DFT results

| Formula | Space group | Case | Theory | Calculated E$_{g}$ [eV] | experimental value |
|---|---|---|---|---|---|
| Rb$_{2}$Se$_{5}$ | C2/m | (010) face, 12.7 Å film | DFT-HSE06 | 1.6 | - |
| Cu$_{3}$Pt | I4/mmm | - | WC | 0.0 | Cu3Pt (disordered fcc (A1), Fm-3m): band gap 0 eV (metallic, no gap) |
| SnW$_{2}$Ta | Ama2 | - | DFT-HSE06 | 0.0 | - |
| trirutile Li$_{2}$GeF$_{6}$ | - | (001) face, 8.8 Å film | HISS | 10.0 | - |
| AlGaCa$_{6}$ | - | thin film exposing the (100) face, about 13 Å thick ({110} on the underlying tetragonal axes) | HISS+SOC | 0.0 | - |
| BaFeP | P4/nmm | (100) surface, 17.1 Å film | DFT-HSE06 | 0.0 | - |
| ZnAu$_{2}$Ca$_{2}$ | P4/mbm | (100) face, 7.3 Å film | DFT-HSE06 | 0.0 | - |
| Ba2ScBiO6 | R-3 | - | CAM-B3LYP | 6.5 | - |
| InNbTi$_{2}$ | P4/mmm | - | DFT-HSE06 | 0.0 | - |
| NiNbZrP | P2$_{1}$/m | (010) face, 5.3 Å film | DFT-HSE06 | 0.0 | - |
| Hf3Au2CuAl3 | P-62m | (10-10) surface, 17.5 Å film | HISS | 0.0 | - |
| Ir$_{2}$Si | Pnma | (001) face, 7.6 Å film | DFT-HSE06 | 0.0 | - |